PET-OMat-S (machine-learned potential) run on monoclinic InGa₆N₂As₅ (space group No. 8) (remark: without LO-TO splitting) finished: highest Γ-point phonon frequency = 476 cm^-1
SevenNet-l3i5+D3(BJ) (machine-learned potential) run on monoclinic TaBi₂SbO₈ (space group No. 13) (remark: without LO-TO splitting) finished: highest Γ-point phonon frequency = 863 cm^-1
GGA-PBEsol run on hexagonal BiSnK (space group No. 186) (remark: without LO-TO splitting) finished: highest Γ-point phonon frequency = 150 cm^-1
PET-OMat-S (machine-learned potential) run on tetragonal Pt₆TiCa (space group No. 123) (remark: without LO-TO splitting) finished: highest Γ-point phonon frequency = 257 cm^-1
GGA-PBEsol run on MgMoMn2B4 (space group Pmmm) (remark: without LO-TO splitting) finished: highest Γ-point phonon frequency = 864 cm^-1
GGA-PBEsol run on tetragonal Sn₂InPd₄Sb (space group No. 139) (remark: without LO-TO splitting) finished: highest Γ-point phonon frequency = 168 cm^-1
PET-OMat-S (machine-learned potential) run on rhombohedral Li₆Ni (space group No. 166) (remark: without LO-TO splitting) finished: highest Γ-point phonon frequency = 393 cm^-1
rVV10 run on triclinic C₉H₁₁NO₃ (space group No. 1) (remark: without LO-TO splitting) finished: highest Γ-point phonon frequency = 3272 cm^-1
GGA-PBEsol run on cubic In₆Sr₄O₁₂S (space group No. 217) (remark: without LO-TO splitting) finished: highest Γ-point phonon frequency = 639 cm^-1
r2SCAN+D3(BJ) run on monoclinic C₅H₄N₂O₂ (space group No. 11) (remark: without LO-TO splitting) finished: highest Γ-point phonon frequency = 3244 cm^-1
PET-MAD-S 1.6 (machine-learned potential) run on trigonal ZrSi₅C₃Ge₃ (space group No. 156) (remark: without LO-TO splitting) finished: highest Γ-point phonon frequency = 822 cm^-1
GGA-PBEsol run on hcp Ru (space group P63/mmc), -1.6% biaxial strain in the (0001) plane (remark: without LO-TO splitting) finished: highest Γ-point phonon frequency = 259 cm^-1
MACE-MPA-0 (machine-learned potential) run on monoclinic Mn₈PtPdCo₂ (space group No. 12) (remark: without LO-TO splitting) finished: highest Γ-point phonon frequency = 207 cm^-1
GGA-PBEsol run on tetragonal CrTi₈ (space group No. 139) (remark: without LO-TO splitting) finished: highest Γ-point phonon frequency = 255 cm^-1
EAM (force field) run on monoclinic Cu₂Ag₂Pt₃ (space group No. 12) (remark: without LO-TO splitting) finished: highest Γ-point phonon frequency = 210 cm^-1
DFT-LDA run on Y3Tl (space group Pm-3m), -1.5% biaxial strain in the (111) plane (remark: without LO-TO splitting) finished: highest Γ-point phonon frequency = 187 cm^-1